First-principles data

We ran DFT (r2SCAN) on cubic Gd2MnTe4 in Fd-3m, cubic and found that its atomic volume is 35.1 Å3/atom.

We ran DFT (r2SCAN) on monoclinic KAg3Se2 in C2/m, monoclinic and found that its atomic volume is 24.0 Å3/atom.

We ran r²SCAN+rVV10 on Tl3La2Br15 in R32 and found that its atomic volume is 61.5 Å3/atom.

When Co2FeS4 in Fd-3m (no spin) is calculated with DFT-PBE, the atomic volume is 14.3 Å3/atom.

We ran r²SCAN+rVV10 on tetragonal NbSBr in I-4m2, tetragonal and found that its atomic volume is 22.4 Å3/atom.

When cubic TlNpO3 in Pm-3m, cubic is calculated with DFT (r2SCAN), the atomic volume is 16.0 Å3/atom.

When cubic Cs2MnVBr6 in Fm-3m, cubic is calculated with DFT-PBE, the atomic volume is 31.4 Å3/atom.

We ran DFT (r2SCAN) on tetragonal KCrTe in P4/nmm, tetragonal and found that its atomic volume is 29.5 Å3/atom.